First-principles data

| Crystal | Theory | Result |
|---|---|---|
| PtTeSe/PdSe<sub>2</sub> heterobilayer | r2SCAN+rVV10 with HSE06 band edges | conduction-band edge of PtTeSe above that of PdSe<sub>2</sub> -0.703 eV |
| cubic RuAl (110)/trigonal Hf<sub>2</sub>N<sub>2</sub>S (01-11) | r2SCAN+rVV10 | shortest interatomic distance across the interface 2.03 Å; interface dipole Δ 0.65 eV |